Calculated properties

La₃Rh₂In₃ (P1̄), neutral In vacancy (3-fold site), 32-atom host supercell / DFT (r2SCAN) / mean outward shift of the defect site's first shell of neighbours -0.140 Å / largest shift of a host atom 0.211 Å
Sc₄ZrO (P1̄), neutral Zr self-interstitial, 36-atom host supercell / HSE12 / density of states within about 0.4 eV of the Fermi level 0.593 states/eV per atom
SrZnBiSb(100) (I4/mmm), slab thickness = 4.5 Å / DFT (r2SCAN) / theoretical smallest direct gap 0.630 eV
Ti₂NiB₂ (P4/mbm) / DFT (PBEsol) / density of states within about 0.4 eV of the Fermi level 0.609 states/eV per atom
Pb2SnS3 (Immm) / hybrid DFT (HSE06) / theoretical band gap 0.39 eV
Li₂GeF₆(001) (P4₂/mnm), slab thickness = 8.8 Å / N12 / ionization potential 8.59 eV
Bi₂Sb₂S₃Te₃, Pb dopant on a Bi site in a sheet, site fraction 1/4 / DFT (r2SCAN) / theoretical gap between filled and empty levels 0.000 eV
HgSe(100) (Pmn2₁), slab thickness = 7.9 Å / DFT (PBEsol) (remark: doubtful: a label or description may not fit the structure that was computed) / ionization potential 5.06 eV [expt.: HgSe (F-43m): ionisation energy = 5.8 eV (photoelectric threshold)]
TiSi2-type RuAl₂(010), slab thickness = 10.0 Å / DFT (r2SCAN) / surface energy 2.59 J/m²
SrLa2Sn2 (P4/mbm), (100) surface, 13.5 Å film / r2SCAN+SOC / work function 3.56 eV
YPt₆Ga (P4/mmm) / DFT (r2SCAN) / lattice constant a 4.039 Å / lattice constant c 7.887 Å
NbNi₈, thin film exposing the (100) face, t_film ≈ 11 Å, surface ∥ parent {110}_cubic, outermost Ni → Co / DFT (r2SCAN) / work function 4.31 eV